Relaxed structures from a DFT study of the ligand transfer O* + COCl2 → O-COCl* + Cl*, which hands Cl to a top Mg atom (originally bonded to 5 O) on bare MgO(100)

They can include metastable forms and reference structures, such as a clean host or a free molecule. Learned potentials proposed many of the starting structures, and made any amorphous part.

A slab (CCl2Mg48O49), relaxed in r2SCAN+rVV10 with the first 32 atoms held:
100
Lattice="11.8655 0 0 0 11.8655 0 0 0 22.5" pbc="T T F"
O 1.464 1.476 6
O 4.431 1.476 6
O 7.397 1.476 6
O 10.364 1.476 6
Mg 2.948 2.96 6.04
Mg 5.915 2.96 6.04
Mg 8.881 2.96 6.04
Mg 11.847 2.96 6.04
O 1.464 4.442 6
O 4.431 4.442 6
O 7.397 4.442 6
O 10.364 4.442 6
Mg 2.948 5.926 6.04
Mg 5.915 5.926 6.04
Mg 8.881 5.926 6.04
Mg 11.847 5.926 6.04
O 1.464 7.408 6
O 4.431 7.408 6
O 7.397 7.408 6
O 10.364 7.408 6
Mg 2.948 8.892 6.04
Mg 5.915 8.892 6.04
Mg 8.881 8.892 6.04
Mg 11.847 8.892 6.04
O 1.464 10.375 6
O 4.431 10.375 6
O 7.397 10.375 6
O 10.364 10.375 6
Mg 2.948 11.859 6.04
Mg 5.915 11.859 6.04
Mg 8.881 11.859 6.04
Mg 11.847 11.859 6.04
Mg 1.465 1.476 8.12
Mg 4.432 1.477 8.119
Mg 7.397 1.478 8.119
Mg 10.364 1.478 8.119
O 2.948 2.959 8.12
O 5.913 2.958 8.119
O 8.881 2.957 8.121
O 11.848 2.958 8.12
Mg 1.464 4.442 8.118
Mg 4.432 4.442 8.118
Mg 7.402 4.446 8.125
Mg 10.359 4.446 8.125
O 2.948 5.926 8.12
O 5.911 5.925 8.119
O 8.881 5.926 8.129
O 11.85 5.925 8.118
Mg 1.465 7.409 8.118
Mg 4.432 7.409 8.118
Mg 7.401 7.404 8.125
Mg 10.36 7.404 8.125
O 2.948 8.892 8.12
O 5.913 8.894 8.119
O 8.881 8.894 8.122
O 11.849 8.894 8.119
Mg 1.465 10.375 8.119
Mg 4.431 10.375 8.119
Mg 7.397 10.375 8.119
Mg 10.364 10.374 8.119
O 2.948 11.858 8.121
O 5.914 11.858 8.121
O 8.881 11.858 8.121
O 11.847 11.858 8.121
O 1.465 1.476 10.242
O 4.431 1.476 10.243
O 7.397 1.475 10.242
O 10.364 1.475 10.242
Mg 2.948 2.96 10.199
Mg 5.915 2.96 10.198
Mg 8.881 2.962 10.2
Mg 11.846 2.96 10.198
O 1.467 4.442 10.241
O 4.429 4.442 10.242
O 7.39 4.436 10.237
O 10.372 4.436 10.237
Mg 2.948 5.925 10.198
Mg 5.915 5.924 10.193
Mg 11.847 5.924 10.191
O 1.467 7.409 10.242
O 4.429 7.409 10.243
O 7.386 7.415 10.234
O 10.377 7.414 10.234
Mg 2.948 8.891 10.199
Mg 5.914 8.891 10.195
Mg 8.88 8.889 10.197
Mg 11.848 8.891 10.193
O 1.465 10.375 10.242
O 4.431 10.375 10.243
O 7.398 10.378 10.247
O 10.363 10.378 10.247
Mg 2.948 11.859 10.199
Mg 5.915 11.859 10.199
Mg 8.88 11.861 10.196
Mg 11.847 11.859 10.199
Mg 8.88 5.924 10.267
O 8.909 6.049 12.555
Cl 8.932 8.589 13.108
C 8.957 6.877 13.397
Cl 9.06 6.507 15.088

A slab (CCl2Mg48O49), relaxed in r2SCAN+rVV10 with the first 32 atoms held:
100
Lattice="11.8655 0 0 0 11.8655 0 0 0 22.5" pbc="T T F"
O 1.464 1.476 6
O 4.431 1.476 6
O 7.397 1.476 6
O 10.364 1.476 6
Mg 2.948 2.96 6.04
Mg 5.915 2.96 6.04
Mg 8.881 2.96 6.04
Mg 11.847 2.96 6.04
O 1.464 4.442 6
O 4.431 4.442 6
O 7.397 4.442 6
O 10.364 4.442 6
Mg 2.948 5.926 6.04
Mg 5.915 5.926 6.04
Mg 8.881 5.926 6.04
Mg 11.847 5.926 6.04
O 1.464 7.408 6
O 4.431 7.408 6
O 7.397 7.408 6
O 10.364 7.408 6
Mg 2.948 8.892 6.04
Mg 5.915 8.892 6.04
Mg 8.881 8.892 6.04
Mg 11.847 8.892 6.04
O 1.464 10.375 6
O 4.431 10.375 6
O 7.397 10.375 6
O 10.364 10.375 6
Mg 2.948 11.859 6.04
Mg 5.915 11.859 6.04
Mg 8.881 11.859 6.04
Mg 11.847 11.859 6.04
Mg 1.464 1.476 8.12
Mg 4.43 1.475 8.119
Mg 7.398 1.476 8.119
Mg 10.365 1.476 8.119
O 2.948 2.959 8.12
O 5.915 2.96 8.122
O 8.879 2.958 8.122
O 11.848 2.957 8.119
Mg 1.463 4.442 8.119
Mg 4.431 4.442 8.119
Mg 7.401 4.446 8.126
Mg 10.362 4.445 8.124
O 2.948 5.926 8.119
O 5.913 5.924 8.122
O 8.88 5.925 8.128
O 11.849 5.926 8.119
Mg 1.464 7.409 8.119
Mg 4.431 7.41 8.119
Mg 7.4 7.407 8.124
Mg 10.363 7.408 8.122
O 2.948 8.892 8.12
O 5.913 8.893 8.119
O 8.881 8.894 8.119
O 11.849 8.894 8.118
Mg 1.464 10.375 8.119
Mg 4.431 10.375 8.12
Mg 7.398 10.374 8.119
Mg 10.364 10.374 8.119
O 2.948 11.858 8.121
O 5.914 11.858 8.12
O 8.881 11.859 8.12
O 11.847 11.858 8.12
O 1.465 1.476 10.241
O 4.43 1.475 10.242
O 7.397 1.474 10.241
O 10.364 1.473 10.242
Mg 2.946 2.959 10.199
Mg 5.909 2.954 10.195
Mg 8.888 2.953 10.199
Mg 11.847 2.96 10.199
O 1.466 4.442 10.241
O 4.428 4.441 10.24
O 10.368 4.437 10.231
Mg 2.945 5.926 10.196
Mg 5.908 5.933 10.199
Mg 8.898 5.942 10.241
Mg 11.846 5.926 10.201
O 1.466 7.409 10.241
O 4.428 7.409 10.243
O 7.392 7.413 10.231
O 10.372 7.416 10.231
Mg 2.947 8.892 10.2
Mg 5.916 8.892 10.199
Mg 8.881 8.891 10.201
Mg 11.847 8.891 10.199
O 1.465 10.375 10.241
O 4.431 10.375 10.242
O 7.397 10.376 10.241
O 10.364 10.376 10.241
Mg 2.947 11.858 10.2
Mg 5.914 11.856 10.199
Mg 8.881 11.855 10.197
Mg 11.847 11.858 10.2
O 7.393 4.438 10.261
O 8.715 5.754 12.637
C 7.893 4.961 12.938
Cl 6.222 5.361 13.235
Cl 8.232 3.283 13.257

A slab (CCl2Mg48O49), relaxed in r2SCAN+rVV10 with the first 32 atoms held:
100
Lattice="11.8655 0 0 0 11.8655 0 0 0 22.5" pbc="T T F"
O 1.464 1.476 6
O 4.431 1.476 6
O 7.397 1.476 6
O 10.364 1.476 6
Mg 2.948 2.96 6.04
Mg 5.915 2.96 6.04
Mg 8.881 2.96 6.04
Mg 11.847 2.96 6.04
O 1.464 4.442 6
O 4.431 4.442 6
O 7.397 4.442 6
O 10.364 4.442 6
Mg 2.948 5.926 6.04
Mg 5.915 5.926 6.04
Mg 8.881 5.926 6.04
Mg 11.847 5.926 6.04
O 1.464 7.408 6
O 4.431 7.408 6
O 7.397 7.408 6
O 10.364 7.408 6
Mg 2.948 8.892 6.04
Mg 5.915 8.892 6.04
Mg 8.881 8.892 6.04
Mg 11.847 8.892 6.04
O 1.464 10.375 6
O 4.431 10.375 6
O 7.397 10.375 6
O 10.364 10.375 6
Mg 2.948 11.859 6.04
Mg 5.915 11.859 6.04
Mg 8.881 11.859 6.04
Mg 11.847 11.859 6.04
Mg 4.442 1.498 8.013
Mg 1.467 1.483 8.141
Mg 10.357 1.48 8.117
O 8.885 2.956 8.115
O 11.855 2.958 8.12
Mg 7.398 4.442 8.122
Mg 10.357 4.445 8.121
Mg 1.46 4.451 8.122
O 2.945 5.922 8.119
O 5.912 5.931 8.113
O 8.892 5.938 8.102
O 11.847 5.928 8.112
Mg 1.461 7.402 8.118
Mg 4.435 7.399 8.114
Mg 7.401 7.402 8.119
Mg 10.361 7.406 8.112
O 2.945 8.897 8.116
O 5.915 8.9 8.117
O 8.881 8.894 8.115
O 11.844 8.889 8.112
Mg 1.445 10.356 8.106
Mg 4.438 10.37 8.132
Mg 7.407 10.37 8.12
Mg 10.358 10.372 8.118
O 8.877 11.853 8.116
O 11.853 11.854 8.117
O 2.977 0.016 8.154
O 5.878 0.017 8.168
Mg 7.387 1.494 8.154
O 2.969 2.931 8.175
O 5.888 2.931 8.153
Mg 4.448 4.428 8.163
Mg 8.895 0 10.205
O 1.49 1.449 10.223
O 7.394 1.45 10.204
O 10.371 1.476 10.231
Mg 8.886 2.971 10.236
Mg 11.822 2.963 10.204
O 4.426 4.439 10.222
O 10.372 4.444 10.228
O 1.427 4.476 10.23
O 7.454 4.502 10.151
Mg 2.955 5.945 10.206
Mg 5.929 5.933 10.219
Mg 8.888 5.933 10.197
Mg 11.837 5.932 10.203
O 1.465 7.409 10.231
O 4.432 7.414 10.229
O 7.399 7.419 10.228
O 10.365 7.412 10.23
Mg 2.946 8.86 10.199
Mg 5.918 8.867 10.2
Mg 8.884 8.884 10.204
Mg 11.835 8.879 10.2
O 1.436 10.34 10.226
O 7.413 10.35 10.24
O 4.421 10.384 10.226
O 10.362 10.375 10.232
Mg 2.839 11.728 10.191
Mg 11.822 11.856 10.2
Mg 2.838 3.099 10.326
Mg 6.016 11.772 10.269
Mg 6.078 3.107 10.5
O 4.454 1.363 10.797
C 4.034 1.58 12.026
O 3.253 2.448 12.332
Cl 6.369 3.141 12.842
Cl 4.48 0.315 13.162

A slab (CCl2Mg48O49), relaxed in r2SCAN+rVV10 with the first 32 atoms held:
100
Lattice="11.8655 0 0 0 11.8655 0 0 0 22.5" pbc="T T F"
O 1.464 1.476 6
O 4.431 1.476 6
O 7.397 1.476 6
O 10.364 1.476 6
Mg 2.948 2.96 6.04
Mg 5.915 2.96 6.04
Mg 8.881 2.96 6.04
Mg 11.847 2.96 6.04
O 1.464 4.442 6
O 4.431 4.442 6
O 7.397 4.442 6
O 10.364 4.442 6
Mg 2.948 5.926 6.04
Mg 5.915 5.926 6.04
Mg 8.881 5.926 6.04
Mg 11.847 5.926 6.04
O 1.464 7.408 6
O 4.431 7.408 6
O 7.397 7.408 6
O 10.364 7.408 6
Mg 2.948 8.892 6.04
Mg 5.915 8.892 6.04
Mg 8.881 8.892 6.04
Mg 11.847 8.892 6.04
O 1.464 10.375 6
O 4.431 10.375 6
O 7.397 10.375 6
O 10.364 10.375 6
Mg 2.948 11.859 6.04
Mg 5.915 11.859 6.04
Mg 8.881 11.859 6.04
Mg 11.847 11.859 6.04
Mg 1.461 1.471 8.125
Mg 4.431 1.476 8.118
Mg 7.398 1.476 8.118
Mg 10.367 1.471 8.125
O 2.949 2.961 8.119
O 5.914 2.96 8.121
O 8.879 2.961 8.119
O 11.847 2.961 8.121
Mg 1.465 4.442 8.119
Mg 4.431 4.443 8.119
Mg 7.397 4.443 8.119
Mg 10.364 4.442 8.119
O 2.948 5.925 8.121
O 5.914 5.926 8.121
O 8.881 5.925 8.121
O 11.847 5.925 8.121
Mg 1.465 7.41 8.12
Mg 4.431 7.409 8.12
Mg 7.398 7.409 8.12
Mg 10.364 7.41 8.119
O 2.949 8.891 8.119
O 5.914 8.891 8.12
O 8.879 8.891 8.119
O 11.847 8.89 8.12
Mg 1.461 10.379 8.125
Mg 4.431 10.375 8.118
Mg 7.398 10.375 8.119
Mg 10.368 10.379 8.125
O 2.951 11.858 8.118
O 5.914 11.858 8.12
O 8.878 11.858 8.118
O 11.847 11.858 8.129
O 1.477 1.481 10.234
O 4.433 1.476 10.242
O 7.395 1.476 10.242
O 10.352 1.482 10.234
Mg 2.949 2.958 10.194
Mg 5.915 2.959 10.199
Mg 8.88 2.958 10.194
Mg 11.847 2.956 10.197
O 1.464 4.445 10.247
O 4.431 4.443 10.243
O 7.397 4.442 10.243
O 10.364 4.445 10.248
Mg 2.948 5.927 10.199
Mg 5.914 5.926 10.199
Mg 8.881 5.927 10.199
Mg 11.847 5.928 10.196
O 1.465 7.407 10.242
O 4.431 7.409 10.242
O 7.397 7.409 10.242
O 10.364 7.407 10.242
Mg 2.947 8.893 10.198
Mg 5.915 8.893 10.199
Mg 8.882 8.893 10.198
Mg 11.847 8.895 10.2
O 1.472 10.369 10.237
O 4.433 10.375 10.241
O 7.396 10.375 10.241
O 10.356 10.369 10.237
Mg 2.948 11.857 10.192
Mg 5.914 11.858 10.198
Mg 8.881 11.857 10.193
Mg 11.847 11.856 10.266
O 11.854 0.119 12.559
Cl 11.855 2.661 13.105
C 11.863 0.95 13.4
Cl 0.025 0.584 15.094

A slab (CCl2Mg48O49), relaxed in r2SCAN+rVV10 with the first 32 atoms held:
100
Lattice="11.8655 0 0 0 11.8655 0 0 0 22.5" pbc="T T F"
O 1.464 1.476 6
O 4.431 1.476 6
O 7.397 1.476 6
O 10.364 1.476 6
Mg 2.948 2.96 6.04
Mg 5.915 2.96 6.04
Mg 8.881 2.96 6.04
Mg 11.847 2.96 6.04
O 1.464 4.442 6
O 4.431 4.442 6
O 7.397 4.442 6
O 10.364 4.442 6
Mg 2.948 5.926 6.04
Mg 5.915 5.926 6.04
Mg 8.881 5.926 6.04
Mg 11.847 5.926 6.04
O 1.464 7.408 6
O 4.431 7.408 6
O 7.397 7.408 6
O 10.364 7.408 6
Mg 2.948 8.892 6.04
Mg 5.915 8.892 6.04
Mg 8.881 8.892 6.04
Mg 11.847 8.892 6.04
O 1.464 10.375 6
O 4.431 10.375 6
O 7.397 10.375 6
O 10.364 10.375 6
Mg 2.948 11.859 6.04
Mg 5.915 11.859 6.04
Mg 8.881 11.859 6.04
Mg 11.847 11.859 6.04
Mg 1.465 1.476 8.119
Mg 4.432 1.476 8.12
Mg 7.397 1.477 8.118
Mg 10.364 1.476 8.118
O 2.948 2.959 8.121
O 5.913 2.958 8.119
O 8.88 2.956 8.118
O 11.849 2.958 8.119
Mg 1.464 4.442 8.119
Mg 4.433 4.442 8.119
Mg 7.401 4.447 8.125
Mg 10.359 4.446 8.125
O 2.947 5.926 8.121
O 5.912 5.926 8.121
O 8.881 5.926 8.13
O 11.849 5.926 8.121
Mg 1.464 7.409 8.119
Mg 4.433 7.409 8.119
Mg 7.401 7.404 8.126
Mg 10.359 7.405 8.125
O 2.948 8.892 8.121
O 5.913 8.893 8.119
O 8.88 8.895 8.118
O 11.849 8.893 8.119
Mg 1.465 10.375 8.119
Mg 4.432 10.375 8.119
Mg 7.397 10.375 8.118
Mg 10.364 10.375 8.118
O 2.948 11.858 8.121
O 5.914 11.858 8.12
O 8.881 11.858 8.12
O 11.847 11.858 8.121
O 1.465 1.476 10.243
O 4.431 1.476 10.242
O 7.397 1.474 10.241
O 10.364 1.474 10.243
Mg 2.949 2.959 10.199
Mg 5.915 2.96 10.198
Mg 8.879 2.959 10.193
Mg 11.846 2.958 10.194
O 1.467 4.443 10.248
O 4.43 4.442 10.242
O 7.391 4.435 10.237
O 10.37 4.43 10.233
Mg 2.951 5.926 10.196
Mg 5.917 5.926 10.2
Mg 11.844 5.926 10.196
O 1.467 7.408 10.247
O 4.43 7.409 10.242
O 7.391 7.416 10.237
O 10.37 7.421 10.235
Mg 2.949 8.892 10.199
Mg 5.915 8.891 10.198
Mg 8.879 8.892 10.192
Mg 11.846 8.893 10.194
O 1.465 10.375 10.243
O 4.431 10.376 10.242
O 7.398 10.377 10.241
O 10.364 10.377 10.242
Mg 2.948 11.858 10.199
Mg 5.915 11.858 10.199
Mg 8.88 11.858 10.198
Mg 11.846 11.858 10.199
Mg 8.879 5.925 10.267
O 9.015 5.929 12.557
Cl 11.554 5.935 13.114
C 9.841 5.951 13.402
Cl 9.467 6.008 15.093

A slab (CCl2Mg48O49), relaxed in r2SCAN+rVV10 with the first 32 atoms held:
100
Lattice="11.8655 0 0 0 11.8655 0 0 0 22.5" pbc="T T F"
O 1.464 1.476 6
O 4.431 1.476 6
O 7.397 1.476 6
O 10.364 1.476 6
Mg 2.948 2.96 6.04
Mg 5.915 2.96 6.04
Mg 8.881 2.96 6.04
Mg 11.847 2.96 6.04
O 1.464 4.442 6
O 4.431 4.442 6
O 7.397 4.442 6
O 10.364 4.442 6
Mg 2.948 5.926 6.04
Mg 5.915 5.926 6.04
Mg 8.881 5.926 6.04
Mg 11.847 5.926 6.04
O 1.464 7.408 6
O 4.431 7.408 6
O 7.397 7.408 6
O 10.364 7.408 6
Mg 2.948 8.892 6.04
Mg 5.915 8.892 6.04
Mg 8.881 8.892 6.04
Mg 11.847 8.892 6.04
O 1.464 10.375 6
O 4.431 10.375 6
O 7.397 10.375 6
O 10.364 10.375 6
Mg 2.948 11.859 6.04
Mg 5.915 11.859 6.04
Mg 8.881 11.859 6.04
Mg 11.847 11.859 6.04
Mg 1.467 1.473 8.124
Mg 4.427 1.472 8.126
Mg 7.398 1.476 8.119
Mg 10.365 1.476 8.119
O 2.95 2.96 8.122
O 5.914 2.958 8.122
O 8.88 2.96 8.12
O 11.846 2.961 8.119
Mg 1.464 4.443 8.119
Mg 4.431 4.443 8.119
Mg 7.398 4.443 8.119
Mg 10.364 4.442 8.12
O 2.948 5.925 8.12
O 5.915 5.925 8.12
O 8.881 5.926 8.121
O 11.847 5.926 8.12
Mg 1.465 7.41 8.119
Mg 4.431 7.41 8.119
Mg 7.398 7.409 8.12
Mg 10.364 7.409 8.119
O 2.948 8.89 8.119
O 5.916 8.891 8.119
O 8.881 8.892 8.12
O 11.845 8.89 8.118
Mg 1.466 10.376 8.122
Mg 4.428 10.377 8.124
Mg 7.398 10.374 8.119
Mg 10.365 10.375 8.119
O 2.949 11.859 8.128
O 5.915 11.86 8.122
O 8.88 11.858 8.12
O 11.845 11.858 8.119
O 1.461 1.481 10.232
O 7.399 1.477 10.241
O 10.363 1.476 10.241
Mg 2.94 2.966 10.198
Mg 5.919 2.965 10.195
Mg 8.883 2.959 10.199
Mg 11.847 2.958 10.199
O 1.465 4.446 10.243
O 4.432 4.444 10.241
O 7.398 4.443 10.242
O 10.364 4.442 10.242
Mg 2.948 5.928 10.197
Mg 5.915 5.928 10.199
Mg 8.881 5.926 10.2
Mg 11.847 5.926 10.2
O 1.465 7.407 10.241
O 4.431 7.408 10.241
O 7.398 7.409 10.242
O 10.364 7.409 10.241
Mg 2.948 8.893 10.201
Mg 5.913 8.892 10.199
Mg 8.882 8.893 10.2
Mg 11.848 8.893 10.199
O 1.457 10.367 10.231
O 4.437 10.371 10.232
O 7.401 10.375 10.242
O 10.363 10.375 10.241
Mg 2.931 11.841 10.241
Mg 5.921 11.85 10.198
Mg 8.884 11.858 10.197
Mg 11.848 11.858 10.201
O 4.435 1.48 10.263
O 3.115 0.156 12.637
C 3.91 0.978 12.934
Cl 3.513 2.649 13.234
Cl 5.586 0.634 13.258
